Task: estimate the r²SCAN+D3(BJ) result for a (001)-oriented surface of La2Rh2Zn (space group C2/c, No. 15) (7.7 Å thick film).
Answer: average DOS within approximately ±0.2 eV of the Fermi level 0.513 states/eV per atom

Q: What does optB86b-vdW give for CoAlGe (space group P4/nmm, No. 129)?
A: The magnetization M is 0.15 μB per atom.

Q: What does HSE06 give for Si substituting for P in ScAgP2O7 (space group C2) (1 in 6)?
A: The computed width of the largest electronic gap close to EF is 4.402 eV, the M_tot per cell is 1 μB and the largest atomic spin magnetic moment is 0.301 μB.

Q: What does GGA-PBEsol give for arsenic-site antimony (SbAs) (site 2 of 3) in Ca2TiNi3As4 (space group C222, No. 21) (1-in-12 replacement)?
A: The average DOS within approximately ±0.4 eV of the Fermi level is 0.498 states/eV per atom.

Q: What does GGA-PBEsol give for Fe substituting for Cd in chalcopyrite CdGeAs2 (space group I-42d) (1 in 8) (remark: doubtful)?
A: The energy of substitution is 1.24 eV.

Q: What does r²SCAN give for a (100)-oriented film of cobalt distannide (CoSn2) (thickness ≈ 13 Å, Ge substituted for the outermost Sn)?
A: The workfunction is 4.68 eV.

Q: What does PET-OMat-S (machine-learned potential) give for Fe2Ir3 (space group R-3m)?
A: The bulk modulus B is 150 GPa.

Q: What does HSE06 give for Ir substituting for Al in Al (space group I4/mmm) (1.56% Ir)?
A: The average DOS within approximately ±0.4 eV of the Fermi level is 0.326 states/eV per atom.

Q: What does r²SCAN give for Y4TeSe2 (space group R-3m, No. 166)?
A: The average DOS within approximately ±0.4 eV of the Fermi level is 0.571 states/eV per atom.

Task: estimate the HISS+SOC result for a (100)-oriented surface of CaZrV2O8 (space group I-4m2, No. 119) (3.5 Å thick film).
Answer: computed band gap 5.14 eV

Q: What does r²SCAN+D3(BJ) give for selenium-site antimony (SbSe) (site 1 of 3) in Nb2Mo2S5Se3 (space group P1, No. 1) (1-in-6 replacement)?
A: The energy of substitution is 1.85 eV.

Task: estimate the PET-OMat-S (machine-learned potential) result for Ca4AlSn3 (space group I4/mcm, No. 140).
Answer: E_f -0.57 eV atom⁻¹

Q: What does r²SCAN+rVV10 give for RuIr2Co2 (space group R-3m, No. 166)?
A: The magnetization M is 0.95 μB per atom.

Q: What does r²SCAN give for a neutral oxygen vacancy (VO) (5-fold site) in Cd6SnO8 (space group Fm-3m, No. 225) (30-atom host supercell, chemical potentials taken from the elemental phases)?
A: The formation enthalpy is 3.77 eV.

Task: estimate the r²SCAN result for Ni substituting for Au in CaMg2Au2 (space group P2/m) (1 in 12).
Answer: lattice parameter a 4.212 Å, cell parameter along the b axis 6.213 Å, unit-cell edge length c 4.213 Å, doped-site bond distance d_avg, averaged over the 5 nearest neighbours 2.618 Å and ΔV/V (per-atom volumes) -1.052 %

Task: estimate the r²SCAN result for Y2TaNbN4O2 (space group Pm, No. 6).
Answer: bulk modulus B 181 GPa